{"compound": "β-Si3N4", "system": "relaxed from P63", "method": "revPBE", "remark": "doubtful: it includes the strain energy of another functional's geometry", "relative energy vs. the P31c polymorph [meV/atom]": 1.25}